Compound & Symmetry & Method & Vibrationally corrected equilibrium volume at 300 K (machine learning interatomic potential) [A^3/atom] \\
\hline
W5SiB2 & I4/mcm & a learned potential, at 300 K with vibrations, on a structure that the potential relaxed and DFT didn't & 12.64 \\
YCuAl & P-62m & a learned potential, at 300 K with vibrations, on a structure that the potential relaxed and DFT didn't & 19.17 \\
Mg$_{2}$Ir$_{4}$PdSiB$_{2}$ & P4/mbm & a learned potential, at 300 K with vibrations, on a structure that the potential relaxed and DFT didn't & 12.67 \\
LaO$_{2}$H & P2$_{1}$3 & a learned potential, at 300 K with vibrations, on a structure that the potential relaxed and DFT didn't & 13.23 \\
KPd$_{5}$P$_{3}$ & Cmcm & a learned potential, at 300 K with vibrations, on a structure that the potential relaxed and DFT didn't & 17.03 \\
Li2MnZr2Cl12 & P312 & a learned potential, at 300 K with vibrations, on a structure that the potential relaxed and DFT didn't & 22.78 \\
Tb$_{3}$Pd$_{4}$In & Im-3m & a learned potential, at 300 K with vibrations, on a structure that the potential relaxed and DFT didn't & 20.27 \\
Y$_{3}$TiBi$_{5}$ & P6$_{3}$/mcm & a learned potential, at 300 K with vibrations, on a structure that the potential relaxed and DFT didn't & 27.02 \\
Cu$_{4}$HgP$_{2}$ & P4$_{2}$/mnm & a learned potential, at 300 K with vibrations, on a structure that the potential relaxed and DFT didn't & 14.61 \\
Zr$_{5}$Ge$_{3}$B & P6$_{3}$/mcm & a learned potential, at 300 K with vibrations, on a structure that the potential relaxed and DFT didn't & 17.80 \\
Ca$_{3}$Au$_{2}$Zn$_{4}$Ga$_{5}$ & Immm & a learned potential, at 300 K with vibrations, on a structure that the potential relaxed and DFT didn't & 19.33 \\
Ni$_{3}$FeO$_{4}$ & C2/m & a learned potential, at 300 K with vibrations, on a structure that the potential relaxed and DFT didn't & 9.36 \\
Na3TmHg2Pb2 & R3m & a learned potential, at 300 K with vibrations, on a structure that the potential relaxed and DFT didn't & 25.65 \\
LaCrF$_{6}$ & R-3 & a learned potential, at 300 K with vibrations, on a structure that the potential relaxed and DFT didn't & 11.83 \\
Li$_{4}$ZnP$_{2}$ & Pmm2 & a learned potential, at 300 K with vibrations, on a structure that the potential relaxed and DFT didn't & 14.63 \\
KMgAsO3 & P213 & a learned potential, at 300 K with vibrations, on a structure that the potential relaxed and DFT didn't & 15.22 \\